First-principles data

With DFT-PBE, we obtain for a neutral ruthenium-site vacancy (V(Ru)) in anduoite (RuAs₂) (ruthenium-rich, 24 atoms/cell) an E_f of 2.9 eV.
With DFT-PBEsol, we obtain for monoclinic Ge1 Ni3 Pt1 Si3 (space group Pm, No. 6) (remark: doubtful: it includes the strain energy of another functional's geometry) a mixing enthalpy with respect to Pm Ni₄GeSi₃ and Pm Pt₄GeSi₃ of 0.973 meV per atom.
With DFT (LDA), we obtain for Sn substituting for Al in wurtzite AlN (space group P63mc) (1 in 18) a computed maximum gap around the Fermi energy of 3.068 eV and a computed ε(lowest unoccupied) − ε(highest occupied) of 0.000 eV. In the lab, undoped AlN (hexagonal, P63mc) shows a band gap of 6.0 eV.
Calculations on a neutral boron-on-ruthenium antisite (B(Ru)) in orthorhombic B2 Ru1 (space group Pmmn, No. 59) (ruthenium-rich, 24 atoms/cell) with DFT (LDA) (remark: doubtful: it includes the strain energy of another functional's geometry) yield an E_f of 4.9 eV.